Computed values

We ran DFT (PBE) on the (11-20) surface of GeSiCSn [R3m] (5.7 Å film) and found that its surface energy is 1.08 J/m².